When Ni(acac)2 adsorbed on Al/Ni-terminated NiAl(110) precovered with 12.2 Al per nm² (1.64 nm² cell, acac: acetylacetonate) is calculated with optB88-vdW//rev-vdW-DF2 (remark: the same calculation in rev-vdW-DF2 missed its lab check on clean surfaces; an adsorbed state may be short-lived), the adsorption energy (negative if bound) is -3.53 eV. We ran RPBE-D3//r2SCAN+rVV10 on H₂S on free-standing graphene (associative (non-dissociative) adsorption at 0.77 nm⁻²) (remark: not checked against measurements) and found that its adsorption energy (negative if bound) is -0.18 eV. We ran rev-vdW-DF2//r2SCAN+rVV10 on H₂ adsorbed on the clean, buckled-dimer Ge(100)-p(2×2) surface (associative (non-dissociative) adsorption at 0.78 nm⁻²) (remark: the same calculation in r2SCAN+rVV10 missed its lab check) and found that its adsorption energy (negative if bound) is -0.06 eV. We ran RPA@PBEsol//r2SCAN+rVV10 on NH₃ adsorbed on amorphous SiO₂ with 2.1 OSiMe3 and 2.1 OH per nm² (associative (non-dissociative) adsorption at 0.69 nm⁻²) (remark: not checked against measurements; distant slab atoms move, so it may depend on the cell's size; one small patch, and a learned potential made the glass; the surface is metastable, as it has a lower form) and found that its adsorption energy (negative if bound) is -0.52 eV. When ethylene glycol adsorbed on bare Cu(111) (associative (non-dissociative) adsorption at 1.14 nm⁻²) is calculated with rev-vdW-DF2 (remark: the same calculation in r2SCAN+rVV10 missed its lab check), the adsorption energy (negative if bound) is -0.61 eV. When the CO₂ adsorption complex on an isolated two-dimensional WSe₂ single layer (associative (non-dissociative) adsorption at 0.66 nm⁻²) is calculated with r2SCAN+rVV10 (remark: not checked against measurements), the adsorption energy (negative if bound) is -0.18 eV. When adsorbed SOCl₂ on the Si₀.₅Ge₀.₅(100)-2×1 surface with singly H-terminated dimers (one H per dimer atom) (associative (non-dissociative) adsorption at 0.82 nm⁻²) is calculated with rev-vdW-DF2//r2SCAN+rVV10 (remark: not checked against measurements; one random arrangement of the alloy; at best metastable, as a reacted form is lower in r2SCAN+rVV10), the adsorption energy (negative if bound) is -0.33 eV. When ScBr3 adsorbed on Sc/Si-terminated ScSi(010) (axes c < a < b) is calculated with RPBE//rev-vdW-DF2 (remark: the same calculation in rev-vdW-DF2 missed its lab check; the program warned about an electronic state), the adsorption energy (negative if bound) is -2.83 eV and the formation energy (against Sc(s), HBr(g) and H2(g)) is -7.29 eV. When SiMe3(OH) adsorbed on bare NiSi(010), in the setting Pnma, whose b is the shortest axis (coverage 0.89 per nm², intact) is calculated with vdW-DF2 (remark: not checked against measurements; the thin slab distorts; the surface is metastable, as it has a lower form), the adsorption energy (negative if bound) is -0.75 eV. When CH₃CH₂CH₃ on the (111) surface of rhodium is calculated with optB88-vdW//rev-vdW-DF2 (remark: the same calculation in rev-vdW-DF2 missed its lab check), the adsorption energy (negative if bound) is -0.50 eV and the formation energy (against CH4(g) and H2(g)) is 0.83 eV. When HCl adsorbate on OH/NH-terminated β-Si₃N₄(0001) (6.0 OH nm⁻², 6.0 NH nm⁻²) (associative (non-dissociative) adsorption at 0.67 nm⁻²) is calculated with rev-vdW-DF2//r2SCAN+rVV10 (remark: not checked against measurements; the surface is metastable, as it has a lower form), the adsorption energy (negative if bound) is -0.33 eV. We ran RPBE-D3//r2SCAN+rVV10 on atomic I adsorbed on hydroxylated α-Al2O3(0001), with 15.3 bridging OH per nm² (adsorbate density 0.73 nm^-2) (remark: not checked against measurements) and found that its adsorption energy (negative if bound) is -0.85 eV and its adsorption energy (against half a free I2 molecule) is 0.15 eV. We ran r2SCAN+rVV10 on Mo(NtBu)2(NMe2)2 adsorbed on W(110), with half a layer of O in threefold hollows (2×1) (associative (non-dissociative) adsorption at 0.59 nm⁻²) (remark: not checked against measurements) and found that its adsorption energy (negative if bound) is -2.31 eV. When CH4 adsorbed on Ir(111) precovered with 5.8 CH3C per nm² (1.03 nm² cell) is calculated with rev-vdW-DF2 (remark: this method missed its lab check on clean surfaces), the adsorption energy (negative if bound) is -0.22 eV and the change in adsorption energy from the clean surface (positive if weaker) is -0.09 eV. When CH3CCH adsorbed on Si-terminated TaSi2(10-12) is calculated with r2SCAN+rVV10//rev-vdW-DF2 (remark: the same calculation in rev-vdW-DF2 missed its lab check), the adsorption energy (negative if bound) is -2.71 eV and the formation energy (against CH4(g) and H2(g)) is 2.60 eV. When SiI4 adsorbed on Si-terminated ZrSi2(021) (axes c < a < b) is calculated with optB88-vdW//rev-vdW-DF2 (remark: the same calculation in rev-vdW-DF2 missed its lab check; some starts fell apart, so it may be short-lived), the adsorption energy (negative if bound) is -1.65 eV and the formation energy (against HI(g), SiH4(g) and H2(g)) is -4.39 eV. We ran ωB97M-V//r2SCAN+rVV10 on Cr(CO)₆ on an a-HfO₂ surface with an OH density of 6.7 nm⁻² (associative (non-dissociative) adsorption at 0.84 nm⁻²) (remark: not checked against measurements; one small patch, and a learned potential made the glass) and found that its adsorption energy (negative if bound) is -0.80 eV. We ran optB88-vdW//rev-vdW-DF2 on Mo(CO)₆ on the (110) surface of molybdenum precovered with 11.4 hydrogen atoms per nm² (1.75 nm² of surface per periodic cell) (remark: the same calculation in rev-vdW-DF2 missed its lab check on clean surfaces) and found that its adsorption energy (negative if bound) is -3.48 eV and its change in adsorption energy from the clean surface (positive if weaker) is 0.92 eV. We ran RPBE-D3//r2SCAN+rVV10 on SiMe4 adsorbed on fluorinated β-Ga2O3(010), with 2.9 terminal F and 8.7 bridging F per nm² (associative (non-dissociative) adsorption at 0.73 nm⁻²) (remark: not checked against measurements; the surface is metastable, as it has a lower form; a bond of the surface opens) and found that its adsorption energy (negative if bound) is -0.48 eV. When (3-dimethylaminopropyl)dimethylindium adsorbed on hydroxylated wurtzite ZnO(0001), with 5.6 bridging OH per nm² (associative (non-dissociative) adsorption at 0.92 nm⁻²) is calculated with r2SCAN+rVV10 (remark: not checked against measurements; partly dissociated, with a bond stretched by over 18%; the slab has an unscreened polarization field; a bond of the surface opens), the adsorption energy (negative if bound) is -1.94 eV. We ran r2SCAN+rVV10 on InMe3 adsorbed on Si(111), with one CH3 on each top Si atom (associative (non-dissociative) adsorption at 0.87 nm⁻²) (remark: not checked against measurements) and found that its adsorption energy (negative if bound) is -0.49 eV. When NH₂ on F-terminated monoclinic ZrO₂(1̄11), 18.0 F per nm² (associative (non-dissociative) adsorption at 0.75 nm⁻²) is calculated with rev-vdW-DF2//r2SCAN+rVV10 (remark: not checked against measurements; the surface is metastable, as it has a lower form), the adsorption energy (negative if bound) is -0.98 eV. We ran RPBE//rev-vdW-DF2 on cod adsorbed on Pt(111) (cod: 1,5-cyclooctadiene) (remark: the same calculation in rev-vdW-DF2 missed its lab check) and found that its adsorption energy (negative if bound) is -0.17 eV and its formation energy (against CH4(g) and H2(g)) is 9.12 eV. When N₂ adsorbate on Al-terminated γ-TiAl (110) is calculated with rev-vdW-DF2 (remark: this method missed its lab check), the adsorption energy (negative if bound) is -1.24 eV and the formation energy (against NH3(g) and H2(g)) is 0.44 eV.